Calculated properties

When L10 PtZn (space group P4/mmm) (+1% biaxial strain in the (001) plane) is calculated with PET-OMat-S (machine-learned potential) (remark: without LO-TO splitting), the top zone-centre optical mode is 186 cm⁻¹.